r²SCAN gives Al20ScV2 (space group Fd-3m, #227) an interband ε_2 at 3 eV of 24 and an interband ε_2 at 5 eV of 7.1.